Formula & System & Theory & Isotropic ¹⁴N hyperfine coupling a [MHz] & Axial ¹⁴N hyperfine coupling b (A∥ = a + 2b) [MHz] & Quadrupole coupling eQVzz/h of ¹⁴N [MHz] & Field-gradient asymmetry η & Net spin on the atom (in its Voronoi cell) [electrons] & Net s spin on the atom (in its PAW sphere) [electrons] \\
\hline
w-aluminium nitride & magnesium substituting for aluminum complexed with lithium substituting for aluminum, charge -1, spin 1, about Cs symmetry, nucleus: N with 2 Al at 1.85 Å, 1 Mg at 2.02 Å and 1 Li at 2.15 Å, with the most spin & HSE06 & 9.44 & 17.3 & 5.95 & 0.14 & 0.765 & 0.017 \\